Task: estimate the GGA-PBEsol result for Ti3V2N4 [C2/m] (at 4 GPa).
Answer: average volume per atom 10 A^3/atom

Task: estimate the r²SCAN result for CrCo2PdN [No. 123] (remark: doubtful).
Answer: average volume per atom 11 A^3/atom